First-principles data

BeMg2SeTe2 (Imm2, orthorhombic), +2.4% (010) biaxial strain, out-of-plane dimension fixed
functional: PBEsol
median energy of the optical transitions: 4.976 eV
energy relative to the unstrained cell: 9.235 meV/atom
mean in-plane stress, positive in tension: 2.223 GPa